First-principles data

* Sr7Au3 (space group P63mc), r2SCAN structure: r2SCAN + spin-orbit coupling ⟨vF⟩ 2.51 ×10⁵ m/s
* alpha-aluminum(III) oxide, Si-for-Al substitution: r2SCAN unpaired-electron count n_unp at a net charge of +1 0.0, unpaired-electron count n_unp at a net charge of 0 1, unpaired-electron count n_unp at a net charge of -1 0.0
* interstitial H in the coincidence interface between N-terminated WC-type TaN(0001) and Si-terminated CoSi2(111), one solute atom per 0.86 nm², matched at 7:12 surface cells, rotated by 10.9°, TaN strained by -2.2% and -2.2%: PBEsol (remark: not checked against measurements; an idealized interface, with no sites tried inside the TaN; a lower structure may exist; the clean interface may be only metastable) E_seg,min (bulk interstitial reference in CoSi2, negative = bound) -0.78 eV
* Zn and Zr co-doped wurtzite AlN (25% and 25% of cation sites, respectively), stress-free, one quasi-random Al24Zn12Zr12N48 cell, single domain: HSE06 (remark: not checked against measurements) piezoelectric tensor element e33 2.75 C/m², piezoelectric tensor element e31 -0.54 C/m², piezoelectric tensor element e15 -0.27 C/m², effective piezoelectric stress coefficient e31,f of a clamped film -2.25 C/m²
* gas-phase ion-pair formation e⁻ + BH(NEtMe) → BH⁻ + NEtMe⁺ (rearranged) + e⁻: r2SCAN-D4//ωB97X-D3(BJ) (remark: not checked against measurements) reaction threshold energy from thermochemistry at 0 K 9.75 eV
* a single Mo adatom on graphene: transition-state theory on r2SCAN+rVV10 (remark: this method missed its lab check on barriers; functionals disagree on its spin; only a scale, as the barrier is under 3 kT) site-to-site jump frequency per path along the easiest direction at 25 °C 3.4e+11 s⁻¹, site-to-site jump frequency per path along the easiest direction at 100 °C 3.6e+11 s⁻¹, site-to-site jump frequency per path along the easiest direction at 250 °C 3.9e+11 s⁻¹, site-to-site jump frequency per path along the easiest direction at 400 °C 4.1e+11 s⁻¹
* MoO2(NH3)Cl(ad) → MoO2(NH2)Cl(ad) + H(ad) on β-Mo2N(001) (Mo/N-terminated): RPBE//rev-vdW-DF2 reaction barrier measured from the adsorbed reactant 0.75 eV
* HfO2:Lu,Nb (6.25 and 6.25 cat%, respectively) in the monoclinic P21/c phase, stress-free, one quasi-random Hf28Lu2Nb2O64 cell: r2SCAN+rVV10 (remark: not checked against measurements) B_VRH 184 GPa, arithmetic mean of the Voigt and Reuss shear moduli 101 GPa